r²SCAN run on orthorhombic silver indium disulfide finished: B_0 = 58 GPa [experiment: AgInS2 (chalcopyrite, I-42d): bulk modulus 54.1 GPa]
r²SCAN run on Ag1 In2 Na3 (Fd-3m) finished: B_0 = 25 GPa